Computed values

- NaSrTa2O6 (space group Cmmm), neutral H interstitial, 30-atom cell, from the pure elements: MACE-MPA-0 (machine-learned potential) formation energy E_f 1.85 eV
- Ga4Al2P5As (space group P3m1, trigonal), neutral Ga vacancy (VGa) (site 1 of 4), 36 atoms per supercell, pure elements as reference: r2SCAN meta-GGA (remark: doubtful: the cells may be in different spin or electronic states, so their differences needn't come from the stated change) formation energy E_f 4.81 eV
- FePt2Ni (space group P4mm), neutral Pt vacancy (next to 4 Ni and 8 Pt), 32-atom cell, from the pure elements: PET-OMat-S (machine-learned potential) formation energy E_f 1.43 eV
- ordered CdS0.75Se0.25 (space group Pm, monoclinic), neutral Cd vacancy (VCd) (site 2 of 4), 32 atoms per supercell, pure elements as reference: optB88-vdW (remark: doubtful: it includes the strain energy of another functional's geometry) formation energy E_f 3.82 eV
- Ba2GeTe5 (space group Cm), neutral Te interstitial, 32-atom cell, from the pure elements: BEEF-vdW (remark: doubtful: it includes the strain energy of another functional's geometry) formation energy E_f 0.54 eV
- ordered Hg0.5Zn0.5Se (space group P-4m2, tetragonal), neutral O in an interstitial position (O_i), 32 atoms per supercell, pure elements as reference: MACE-MPA-0 (machine-learned potential) formation energy E_f -0.15 eV
- PbCd5Se6 (space group R3, rhombohedral), neutral Cd vacancy (VCd) (site 2 of 3), 24 atoms per supercell, pure elements as reference: r2SCAN+rVV10 formation energy E_f 2.22 eV
- Ba2Au6Ge3 (space group P31m), neutral Ge-on-Au antisite (4-fold site), 33-atom cell, from the pure elements: DFT (PBEsol) formation energy E_f -0.06 eV
- Ga2Al3N4P (space group R3m, rhombohedral), neutral Al vacancy (VAl) (site 2 of 3), 30 atoms per supercell, pure elements as reference: mBEEF (remark: doubtful: it includes the strain energy of another functional's geometry) formation energy E_f 0.92 eV
- Y2IrNi3Ga4 (space group P-4m2), neutral Ga vacancy (site 3 of 3), 30-atom cell, from the pure elements: DFT-LDA (remark: doubtful: it includes the strain energy of another functional's geometry) formation energy E_f 2.29 eV
- Cd2HgS2Te (space group Imm2, orthorhombic), neutral Cd vacancy (VCd), 30 atoms per supercell, pure elements as reference: r2SCAN meta-GGA formation energy E_f 3.28 eV
- TaMoS2Te2 (space group Pm, monoclinic), neutral H in an interstitial position (H_i), 24 atoms per supercell, pure elements as reference: r2SCAN meta-GGA (remark: doubtful: it includes the strain energy of another functional's geometry) formation energy E_f -0.27 eV